Simulation summary

Calculations on the (10-10) surface of Sc2SiSe in R-3m (10.9 Å film) with HSE12s yield a work function of 3.74 eV.
Calculations on Hf<sub>5</sub>Te<sub>6</sub>Se<sub>2</sub> in C2/m with r2SCAN yield a near-Fermi-level density of states (DOS, window half-width ≈ 0.4 eV) of 0.456 states/eV per atom and a ΔE<sub>mix</sub> vs. C2/m Hf<sub>5</sub>Te<sub>8</sub> and C2/m Hf<sub>5</sub>Se<sub>8</sub> of 7.549 meV per atom.